Simulation summary

When Ru4U2Y3 in No. 12 is calculated with DFT-r2SCAN, the energy of formation is -0.45 eV per atom.

We ran DFT-HSE06 on GaPtO4 in No. 109 (remark: without spin-orbit coupling) and found that its complexity factor of the electrons in HSE06 is 0.9, its electron mass in HSE06, in the lightest direction is 0.91 mₑ, its electron mass in HSE06, in the heaviest direction is 3.01 mₑ, its least vertical distance from the electrons' band to the next, near its edge, in HSE06 is 0.69 eV, its assured complexity factor of the electrons in HSE06 is 0.9 and its assured density-of-states mass of the electrons in HSE06 is 1.11 mₑ.

We ran DFT-r2SCAN on IrW5Ta6 in No. 71 and found that its net moment is 0.00 μB per atom.

When TiBa4P4 in No. 218 is calculated with r2SCAN+rVV10, the energy of formation is -1.32 eV per atom.

When Ru2ZrLu in No. 225 is calculated with DFT-r2SCAN, the density is 11.01 g/cm³, the energy above competing phases is -3 meV/atom, the cohesive energy is 6.28 eV/atom and the states at Fermi level is 0.39 per eV per atom.

We ran DD-RSH-CAM with spin-orbit coupling on Ag2GeO3 in P212121 and found that its calculated excess of the least direct gap over the band gap by DD-RSH-CAM is 0.00 eV.

We ran the Wannier-Mott model (on r2SCAN's masses and permittivity) on Ruddlesden–Popper Ti3Sr4O10 and found that its binding energy of the exciton by the Wannier-Mott model is 0.198 eV and its radius of the exciton by the Wannier-Mott model is 7.2 Å.

When CuPN2 in I-42d is calculated with rev-vdW-DF2, the net moment is 0.00 μB per atom.